According to MACE-MPA-0 (machine-learned potential), a neutral Ti-on-Zr antisite in Zr3TiC4 (Pm-3m) (32-atom cell, from the pure elements) has an E_form of 0.3 eV.